BiSbTe3 in R3m, neutral Sb-on-Bi antisite, 35-atom cell by LDA → calculated gap between filled and empty levels 0.000 eV
ordered LiSbSe1.5S0.5 in P1 by PBEsol → calculated gap between filled and empty levels 0.000 eV